InGaZnO$_{4}$ (amorphous), Zn atom (neighbours O at 1.90, 1.96 and 2.10 Å; H at 1.72 Å; nearest metal Zn at 2.94 Å; 1.72 Å from the defect) at an O vacancy holding one H (charge -1; as H on metal; the missing O was bonded to 3 In and 1 Zn; nearest metals In at 2.1 Å, Zn at 2.3 Å, In at 2.5 Å, In at 2.8 Å and Ga at 3.0 Å); r2SCAN (remark: not checked against measurements; a learned potential made the glass; it may ionize in a larger cell; metals trap two of the electrons, and in HSE06 such forms are almost never as stable as charge +1; includes a lasting rearrangement of the glass; without the cell's charged background, about 0.2 eV higher per unit of positive charge; with the core hole its sign may differ); initial-state Zn 1s binding-energy shift (relative to its element's mean in the defect-free film) 0.67 eV; initial-state Zn 1s binding-energy shift (relative to the same atom without the defect) 0.69 eV